| Crystal | Space group | System | Functional | Result |
|---|---|---|---|---|
| BaLaTe2 | P63/mmc | - | r2SCAN+rVV10 | real permittivity ε′ at 633 nm 3.3; ε_2 at 633 nm 1.7 |
| C14H16Ag2F6N6O8S2 | C2/m | - | r2SCAN+rVV10 shifted to the HSE06 gap | energy at which direct absorption first reaches 1 per micrometre 2.91 eV; theoretical onset energy in excess of the band gap E_g 0.03 eV; energy at which direct absorption first reaches 10 per micrometre 3.41 eV; coefficient of direct absorption for 589 nm light 0.00 per μm; ideal solar cell efficiency for a 0.5 μm thick absorber with direct absorption only 5.2 % |
| CsRhF4 | P-1 | - | r2SCAN meta-GGA | single-crystal elastic constant C24 2.7 GPa; single-crystal elastic constant C25 -1.7 GPa; single-crystal elastic constant C26 1.4 GPa; single-crystal elastic constant C34 5.3 GPa; single-crystal elastic constant C35 1.3 GPa; single-crystal elastic constant C36 1.7 GPa |
| U2Pu3O10 | C2/m | - | HSE06 hybrid DFT | theoretical band gap E_g 0.80 eV |
| LaSc2NiIr2Sn3 | Amm2 | 119Sn Mössbauer spectrum | r2SCAN meta-GGA | site-averaged isomer shift δ_IS (CaSnO3 or SnO2 reference) 1.73 mm/s |
| ScZrPtGa | Amm2 | - | r2SCAN meta-GGA | ρλ product along the least favorable axis 25.9 ×10⁻¹⁶ Ω m² |
| Y4SbSe2 | Cmcm | - | r2SCAN+rVV10 | imaginary part of the interband dielectric function at 0.5 eV 58; imaginary part of the interband dielectric function at 0.75 eV 39; imaginary part of the interband dielectric function at 1 eV 25; imaginary part of the interband dielectric function at 1.25 eV 17; imaginary part of the interband dielectric function at 1.5 eV 13; imaginary part of the interband dielectric function at 2 eV 10 |
| Y2CuAuGe2 | P3m1 | - | r2SCAN meta-GGA | shear modulus G 51.4 GPa; Young's modulus E 131 GPa; Poisson's ratio (μ) 0.27; ρ 8.10 g/cm³; bulk modulus −V(∂P/∂V) 90.1 GPa; universal anisotropy factor A_U 0.79 |
| YSc3Hf | Pmma | - | r2SCAN meta-GGA | nearest-neighbour Sc–Sc distance 2.85 angstrom; Y–Sc nearest-neighbor distance 3.13 angstrom; Sc–Hf nearest-neighbor distance 3.25 angstrom |
| Ag5Zn2Al5 | C2/m | - | r2SCAN meta-GGA | n(Ag 4d) per atom summed over filled states 9.8; E_F-referenced center of mass of the occupied Ag 4d partial DOS -5.78 eV; n(Zn 3d) per atom summed over filled states 10; E_F-referenced center of mass of the occupied Zn 3d partial DOS -8.00 eV; n(Al 3p) per atom summed over filled states 2.5; E_F-referenced center of mass of the occupied Al 3p partial DOS -4.39 eV |
| Eu3B8O16 | P-1 | - | r2SCAN meta-GGA | E_form -2.88 eV per atom |
| Sn3Bi | Immm | - | r2SCAN+rVV10 | width of the hyperbolic frequency range 0.00 eV; average interband ε₂ between 800 and 2500 nm 57 |
| FeNiRhCu | F-43m | - | r2SCAN meta-GGA | reflectivity for light of wavelength 450 nm 63 %; reflectivity for light of wavelength 550 nm 71 %; reflectivity for light of wavelength 633 nm 64 %; reflectivity for light of wavelength 650 nm 63 % |
| La3Rh3Ga8 | Immm | - | r2SCAN meta-GGA | average QTAIM charge of La 1.45 e; average QTAIM charge of Rh -0.88 e; average QTAIM charge of Ga -0.21 e |
| TiNbRu | Cmcm | - | r2SCAN meta-GGA | shear modulus G 102 GPa; Young's modulus E 263 GPa; Poisson's ratio (μ) 0.29; ρ 8.53 g/cm³; bulk modulus −V(∂P/∂V) 207 GPa; universal anisotropy factor A_U 0.20 |
| Rh2IrAl3 | P4/mmm | - | r2SCAN meta-GGA | reflectivity for light of wavelength 450 nm 41 %; reflectivity for light of wavelength 550 nm 44 %; reflectivity for light of wavelength 633 nm 47 %; reflectivity for light of wavelength 650 nm 47 % |